First-principles data

At the HSE06 ΔSCF level, an O atom (bonded to 1 Si at 1.72 Å and 2 Hf at 2.03 to 2.17 Å; 1.9 Å from the defect's centre; 0.3 Å into the amorphous SiO2 from the SiO2/HfO2 interface nearest the channel's upper face) at an O vacancy (charge +2; 0.5 Å into the amorphous SiO2 from the SiO2/HfO2 interface nearest the channel's upper face) in a stack of HfO2/SiO2/Si(001) (remark: atoms' shifts narrowly missed their lab check; one small model of the interface; includes a wider rearrangement of the stack; the defect has rebonded away from its first site; a final state kept from drawing electrons into an empty level) shows an O 1s core-electron binding energy (CEBE) minus its mean inside the amorphous SiO2 on the channel's top face without the defect of 1.03 eV.
At the r2SCAN ΔSCF level, the C_O–Y_Zr complex in monoclinic zirconia (charge +3, on the O site with 3 Zr at 2.05 to 2.16 Å, atom: O with 1 C at 1.30 Å, 2 Zr at 2.27 to 2.57 Å and 1 Y at 2.29 Å, 1.3 Å from the defect) (remark: such values missed their lab check) shows an O 1s core-level shift relative to the same site in the perfect crystal of 3.64 eV, a ΔEB(O 1s) relative to the perfect-crystal O site average of 3.42 eV, an initial-state term of ΔEB(O 1s) (defective minus perfect crystal, same site) of 3.08 eV and a screening contribution to the O 1s binding-energy shift with respect to the corresponding site in the pristine crystal of 0.56 eV.
According to r2SCAN ΔSCF, an O atom (neighbours Ga at 1.82 Å (which has 4 O), Ga at 1.86 Å (4 O), In at 2.18 Å (5 O)) in amorphous In-Ga-Zn-O (In:Ga:Zn = 1:2:1) (defect-free quenched configuration #5) (remark: not checked against measurements; a learned potential made the glass) has an O 1s core-level shift (CLS) from the mean O binding energy in the pristine film of 0.47 eV.
According to LAK ΔSCF on r2SCAN geometries, an O atom (neighbours Ga at 1.84 Å (which has 4 O), In at 2.10 Å (5 O), In at 2.18 Å (6 O)) in amorphous In-Ga-Zn-O (In:Ga:Zn = 2:3:1) (defect-free quenched configuration #8) (remark: not checked against measurements; a learned potential made the glass) has an O 1s core-level shift (CLS) from the mean O binding energy in the pristine film of -0.49 eV.
At the HSE06 ΔSCF on r2SCAN geometries level, the Ca_Ga–In_Ga complex in β-gallium oxide (charge -1, on the Ga site with 6 O at 1.94 to 2.07 Å, atom: O with 2 Ga at 1.83 to 2.00 Å, 1 In at 2.17 Å and 1 Ca at 2.27 Å, 2.2 Å from the defect) (remark: such values missed their lab check) shows an O 1s core-level shift relative to the same site in the perfect crystal of -0.81 eV and a ΔEB(O 1s) relative to the perfect-crystal O site average of -0.71 eV.
At the PBEsol ΔSCF on HSE06 geometries level, an O atom (bonded to 1 Si at 1.68 Å and 2 Al at 1.89 to 1.97 Å; 2.3 Å from the defect's centre; 0.6 Å into the amorphous SiO2 from the interface) at an O vacancy with added H (charge -1; 1.4 Å into the amorphous Al2O3 from the interface) in a stack of amorphous Al2O3/amorphous SiO2 heterostructure (remark: atoms' shifts narrowly missed their lab check; one small model of the interface; includes a wider rearrangement of the stack) shows an O 1s binding energy shift with respect to the same atom without the defect of 1.30 eV, an initial-state contribution to the O 1s core-level shift relative to the same atom without the defect of 1.61 eV and a final-state contribution to the O 1s core-level shift relative to the same atom without the defect of -0.31 eV.
At the r2SCAN ΔSCF on r2SCAN+rVV10 geometries level, an O atom (bonded to C and Al, and to Hf of the surface) of intact adsorbed AlMe2(OiPr) on clean m-HfO2(-111) (at a coverage of 0.76/nm²) (remark: not checked against measurements) shows a shift in oxygen 1s binding energy from that of oxygen bonded to carbon and aluminum in dimethylaluminium isopropoxide vapour of 0.15 eV, an initial-state part of the O 1s shift (relative to O bonded to C and Al in gaseous AlMe2(OiPr)) of 1.52 eV and a final-state (screening) part of the O 1s shift (relative to O bonded to C and Al in gaseous AlMe2(OiPr)) of -1.37 eV.
According to r2SCAN ΔSCF on r2SCAN+rVV10 geometries, an O atom (in C4H13N2OV; bonded to H and V; accepting 2 H bonds from O) of the adsorbed product of the step O-V(NMe2)3* + H2O → O-V(NMe2)2(OH)* + HNMe2 (earlier: V(NMe2)4 binds at O-H and loses NMe2 as HNMe2) on α-cristobalite SiO2 (101) with silanol number αOH = 4.9 nm⁻² (single silanols) (at a coverage of 0.61/nm²) (remark: not checked against measurements; the product may have lower forms) has an O 1s chemical shift referenced to the oxygen atom bonded to 2 H in the free H2O molecule of -2.08 eV, an O 1s XPS shift due to initial-state effects, relative to O with 2 bonded H neighbors in H2O vapor of 0.81 eV and an electronic relaxation part of the oxygen 1s XPS shift, referenced to O attached to 2 H in H2O vapour of -2.89 eV.
At the r2SCAN ΔSCF level, an O atom (neighbours Ga at 1.95 Å (which has 4 O), Ga at 1.99 Å (4 O), Zn at 2.11 Å (5 O), In at 2.33 Å (5 O); 1.64 Å from the defect) at an O vacancy (charge +2; the missing O was bonded to 2 In, 1 Ga and 1 Zn; nearest metals Ga at 1.6 Å, Zn at 1.9 Å, In at 2.5 Å, In at 2.7 Å and In at 3.3 Å) in amorphous In-Ga-Zn oxide (In:Ga:Zn = 2:1:2) (remark: not checked against measurements; a learned potential made the glass; includes a lasting rearrangement of the glass; without the cell's charged background, about 0.2 eV higher per unit of positive charge) shows an O 1s core-level shift (CLS) from the mean O binding energy in the pristine film of 0.74 eV.
According to r2SCAN ΔSCF on r2SCAN+rVV10 geometries, an O atom (bonded to C and Hf, and to Ru of the surface) of intact adsorbed Hf(MeCp)2Me(OMe) on Ru(0001) surface with a 1/4 ML p(2×2) oxygen adlayer in hcp hollow sites (at a coverage of 0.57/nm²) (remark: not checked against measurements; at best metastable, as a reacted form is lower) has a core-level O 1s binding-energy shift (relative to O bonded to C and Hf in gaseous Hf(MeCp)2Me(OMe), after adding the adsorbate-free surface's work function) of -0.57 eV, an initial-state part of the O 1s shift (relative to O bonded to C and Hf in gaseous Hf(MeCp)2Me(OMe), after adding the adsorbate-free surface's work function) of 1.73 eV and a final-state (screening) part of the O 1s shift (relative to O bonded to C and Hf in gaseous Hf(MeCp)2Me(OMe), after adding the adsorbate-free surface's work function) of -2.30 eV.
At the HSE06 ΔSCF on r2SCAN geometries level, an O atom (neighbours Ga at 1.85 Å (which has 4 O), Zn at 2.01 Å (3 O), Zn at 2.07 Å (5 O), Ga at 2.13 Å (5 O); 2.76 Å from the defect) at an O vacancy (charge 0; the missing O was bonded to 1 Ga and 3 Zn; nearest metals Zn at 1.7 Å, Zn at 1.7 Å, Zn at 1.9 Å, Ga at 2.1 Å and Ga at 3.3 Å) in amorphous In-Ga-Zn-O (In:Ga:Zn = 1:3:6) (remark: not checked against measurements; a learned potential made the glass) shows an O 1s core-level shift (CLS) from the mean O binding energy in the pristine film of 0.05 eV.
According to r2SCAN ΔSCF on HSE06 geometries, an O atom (bonded to 2 Al at 1.76 to 1.84 Å and 1 Ga at 1.80 Å; 2.8 Å from the defect's centre; 0.2 Å into the amorphous Al2O3 from the interface) at an O vacancy with added F (charge +1; 1.2 Å into the amorphous In3GaZn2O8 from the interface) in a stack of amorphous Al2O3/amorphous In3GaZn2O8 heterostructure (remark: atoms' shifts narrowly missed their lab check; one small model of the interface) has an O 1s binding energy shift with respect to the same atom without the defect of 0.62 eV.
At the HSE06 ΔSCF on r2SCAN+rVV10 geometries level, an O atom (bonded to C, and to Zn of the surface; accepting an H bond from O) of intact adsorbed HCOOH on hydroxylated wurtzite ZnO(0001) with a bridging OH density of 5.6 × 10¹⁴ cm⁻² (at a coverage of 0.92/nm²) (remark: not checked against measurements; the slab has an unscreened polarization field; at best metastable, as a reacted form is lower; a bond of the surface opens) shows an O 1s binding energy minus that of O bonded to C in gaseous HCOOH of -4.60 eV.
According to HSE06 ΔSCF on r2SCAN geometries, the Sr_Hf–H_i complex in ordered Hf0.5Zr0.5O2 (Pc, #7) (polar orthorhombic phase, Hf and Zr in alternate (001) planes, charge -1, atom: O with 1 Zr at 1.99 Å, 1 Hf at 2.02 Å and 1 Sr at 2.26 Å, 2.3 Å from the defect) (remark: such values missed their lab check) has an O 1s core-level shift relative to the same site in the perfect crystal of -0.66 eV and a ΔEB(O 1s) relative to the perfect-crystal O site average of -0.90 eV.
According to HSE06 ΔSCF, an O atom (bonded to 2 Si at 1.64 to 1.65 Å with an angle of 139°; 2.3 Å from the defect's centre; 2.6 Å into the amorphous SiO2 from the interface at the Ga face (0001) of GaN) at an O vacancy (charge 0; 0.7 Å into the amorphous SiO2 from the interface at the Ga face (0001) of GaN) in a stack of SiO2/GaN structure with polar interfaces (remark: atoms' shifts narrowly missed their lab check; one small model of the interface) has an EB − ⟨EB⟩ for O 1s (average taken inside the amorphous SiO2 without the defect) of -0.32 eV.
At the r2SCAN ΔSCF level, an O atom (neighbours Ga at 1.91 Å (which has 5 O), Ga at 2.02 Å (4 O), In at 2.12 Å (6 O), In at 2.43 Å (7 O); 2.51 Å from the defect) at an O vacancy with one H 2.1 Å away (charge -1; as H on metal; the missing O was bonded to 2 Ga and 1 Zn; the metals nearest to the vacant site are Ga at 1.6 Å, Zn at 1.9 Å, Ga at 1.9 Å, Ga at 2.7 Å and Zn at 3.4 Å) in amorphous In-Ga-Zn oxide (In:Ga:Zn = 2:1:1) (remark: not checked against measurements; a learned potential made the glass; it may ionize in a larger cell; metals trap two of the electrons, and in HSE06 such forms are almost never as stable as charge +1; without the cell's charged background, about 0.2 eV higher per unit of positive charge) shows an O 1s core-level shift (CLS) from the mean O binding energy in the pristine film of 0.08 eV.